First-principles data

interstitial fluorine at the coincidence interface of NiAl(110) and wurtzite AlN(000-1) with N termination (one solute atom per 0.93 nm², matched at 8:11 surface cells, rotated by 12.4°, AlN strained by 3.7% and -2.7%) was studied in GGA-PBEsol (remark: not checked against measurements; an idealized interface, with no sites tried inside the AlN), where its segregation energy from an interstitial site in bulk NiAl (negative if bound) (most stable site) equals -3.69 eV.